DFT results

Q: What does r²SCAN give for tetragonal Pb2CdSeTe2 in I4/mmm, #139?
A: The formation enthalpy is -0.5 eV/atom.

Task: estimate the PET-OMat-S+D3(BJ) (machine-learned potential) result for cubic KSrHgSb in P-43m, #215.
Answer: formation enthalpy -0.7 eV/atom

Task: estimate the r²SCAN result for orthorhombic IrF4 (iridium tetrafluoride) in Fdd2, #43 (+1% isotropic strain within the (100) plane).
Answer: volume 13 Å^3/atom

Task: estimate the GGA-PBEsol result for Ta6NiPt in Pm-3.
Answer: formation enthalpy -0.3 eV/atom

Q: What does PET-MAD-S 1.6 (machine-learned potential) give for triclinic AgAuTl2Te8 in P-1, #2?
A: The GH is 8.31 GPa, the E_Hill is 21.97 GPa, the Voigt-Reuss-Hill Poisson ratio ν_VRH is 0.323, the longitudinal sound speed in the polycrystalline material is 2.046 km s⁻¹, the polycrystalline transverse sound velocity is 1.047 km s⁻¹ and the elastic Debye temperature θD is 110.4 K.

Task: estimate the r²SCAN result for orthorhombic ScHfAu4Si2 in Amm2, #38 (fixed ScHfPt4Si2 cell).
Answer: K0 229 GPa

Task: estimate the r²SCAN result for FeCoMn in Pnma.
Answer: lattice parameter along the a axis 4.245 Å, lattice constant b 3.864 Å, unit cell dimension c 7.320 Å, crystallographic density Dx 9.389 g/cc, mean NN distance 2.388 Å and minimum first-shell distance around Fe 2.384 Å

Task: estimate the TASK result for Ni2GeS4 in Fd-3m.
Answer: DOS near EF (about ±0.4 eV) 0.725 states/eV per atom